Simulation summary

We ran PBEsol ΔSCF on r²SCAN+rVV10 geometries on a surface Hf atom (bonded to 6 O, and to N of the adsorbate; 1.3 Å below the adsorbate-free surface's top heavy atom; one of 2 alike) beside the adsorbed product of the step SiMe3(NMe2) → SiMe3* + NMe2* on clean (-111)-oriented monoclinic HfO2 surface (adsorbed at a surface density of 0.76 × 10¹⁴ per cm²) (remark: its lab check passed, but had no case like this; its calibration, in a metal, may not carry over; the product may have lower forms; less sure for a transition metal in a compound) and found that its Hf 4f7/2 core-level binding energy (CLBE, from the surface's pre-adsorption vacuum level, aligned to one measured peak) is 21.16 eV.